DFT results

| crystal | space group | system | theory | result | experiment |
|---|---|---|---|---|---|
| monoclinic NiF<sub>3</sub> | C2/c, No. 15 | transition: Curie | r2SCAN+U fit to orders, mean field | T<sub>C</sub>^MFA (total-energy mapping) 291 K | - |
| monoclinic Ac<sub>2</sub>CoMnO<sub>6</sub> | C2/m, No. 12 | transition: Curie | r2SCAN+U fit to orders, mean field | T<sub>C</sub>^MFA (total-energy mapping) 498 K | - |
| orthorhombic MnCrTe<sub>2</sub>I | Pnma, No. 62 | transition: Curie | r2SCAN fit to orders, mean field | T<sub>C</sub>^MFA (total-energy mapping) 496 K | - |
| double perovskite Bi<sub>2</sub>NiMnO<sub>6</sub> | P2<sub>1</sub>/c, No. 14 | - | r2SCAN+U fit to orders, mean field | T<sub>C</sub>^MFA (total-energy mapping) 216 K | - |
| TiWO4 | I41md | - | r2SCAN+U fit to orders, mean field | T<sub>C</sub>^MFA (total-energy mapping) 228 K | - |
| Ac2NiMnO6 | P-3m1 | - | r2SCAN+U fit to orders, mean field | T<sub>C</sub>^MFA (total-energy mapping) 462 K | - |
| TlMnF4 | C2/c | - | r2SCAN+U fit to orders, mean field | T<sub>C</sub>^MFA (total-energy mapping) 71 K | - |
| orthorhombic VO<sub>2</sub> | Pca2<sub>1</sub>, No. 29 | - | r2SCAN+U fit to orders, mean field | T<sub>C</sub>^MFA (total-energy mapping) 323 K | - |
| tetragonal MgMn<sub>3</sub>Fe<sub>8</sub>O<sub>16</sub> | P-4m2, No. 115 | transition: Curie | r2SCAN+U fit to orders | T<sub>C</sub>^MFA (total-energy mapping) 667 K; Weiss temperature θ from a fit to spin-configuration energies -661 K; magnon bandwidth from energy mapping 112 meV; spin-wave stiffness constant from a fit to the energies of magnetic configurations 226 meV Å² | - |
| Cr2VWO8 | C2/m | transition: Curie | r2SCAN+U fit to orders, mean field | T<sub>C</sub>^MFA (total-energy mapping) 149 K | - |
| CrMoBr2Cl4 | Fdd2 | transition: Curie | r2SCAN+U+rVV10 fit to orders | T<sub>C</sub>^MFA (total-energy mapping) 74 K; Weiss temperature θ from a fit to spin-configuration energies 74 K; magnon bandwidth from energy mapping 23 meV; spin-wave stiffness constant from a fit to the energies of magnetic configurations 28 meV Å² | - |
| RbMnF4 | C2/m | transition: Curie | r2SCAN+U fit to orders, mean field | T<sub>C</sub>^MFA (total-energy mapping) 150 K | - |
| tetragonal CoFe<sub>2</sub>O<sub>4</sub> | P4<sub>1</sub>22, No. 91 | transition: Curie | r2SCAN+U fit to orders | T<sub>C</sub>^MFA (total-energy mapping) 956 K; Weiss temperature θ from a fit to spin-configuration energies -919 K; magnon bandwidth from energy mapping 131 meV; spin-wave stiffness constant from a fit to the energies of magnetic configurations 876 meV Å² | CoFe2O4 (inverse spinel, Fd-3m): Curie-Weiss temperature 812 K |
| cubic AgCrSe<sub>2</sub> | Fd-3m, No. 227 | transition: Curie | r2SCAN fit to orders, mean field | T<sub>C</sub>^MFA (total-energy mapping) 216 K | - |
| Mg2NiMn3O8 | C2/m | transition: Curie | r2SCAN fit to orders, mean field | T<sub>C</sub>^MFA (total-energy mapping) 159 K | - |
| orthorhombic K<sub>2</sub>CrBr<sub>4</sub> | Cmce, No. 64 | - | r2SCAN+rVV10 fit to orders, mean field | T<sub>C</sub>^MFA (total-energy mapping) 676 K | - |